Computed values

- BiSb3O4Br4, 2D slab: r²SCAN maximum zone-centre vibrational frequency of the computational cell 543.5 cm-1
- Mg7Al (No. 187), neutral Al vacancy (V_Al), supercell size: 48 atoms: PBEsol density of states within about 0.4 eV of the Fermi energy 0.401 states/eV per atom